First-principles data

| Crystal | Symmetry | System | Theory | Average effective mass of holes with the HSE06 hybrid functional [mₑ] |
|---|---|---|---|---|
| ordered Ge0.75Si0.25S2 | C2 | carriers: holes | HSE06 with spin-orbit coupling where it matters, averaged at 300 K, over all directions | 1.11 |
| PaNb3O10 | P6/mmm | - | HSE06 with spin-orbit coupling where it matters, averaged at 300 K, over all directions | 2.31 |
| Zr3WS8 | P312 | carriers: holes | HSE06 with spin-orbit coupling where it matters, averaged at 300 K, over all directions | 0.55 |
| lead perrhenate | P-3m1 | - | HSE06 with spin-orbit coupling where it matters, averaged at 300 K, over all directions | 2.50 |
| BeIn2S4 | Fd-3m | - | HSE06 with spin-orbit coupling where it matters, averaged at 300 K, over all directions | 1.54 |
| β-lead fluoride | - | - | HSE06 with spin-orbit coupling where it matters, averaged at 300 K | 3.85 |
| Zn2SnAs2I2 | P-4m2 | - | HSE06 with spin-orbit coupling where it matters, averaged at 300 K | 0.84 |
| MgIn2GeN4 | I-4 | - | HSE06 with spin-orbit coupling where it matters, averaged at 300 K, over all directions | 1.30 |
| Ag8SF6 | R-3 | - | HSE06 with spin-orbit coupling where it matters, averaged at 300 K, over all directions | 1.65 |
| GePo | P213 | carriers: holes | HSE06 with spin-orbit coupling where it matters, averaged at 300 K, over all directions | 0.09 |
| Sr3PbO4 | R3m | - | HSE06 with spin-orbit coupling where it matters, averaged at 300 K, over all directions | 0.48 |
| cubic zinc indium sulfide | Fd-3m | - | HSE06 with spin-orbit coupling where it matters, averaged at 300 K, over all directions | 1.53 |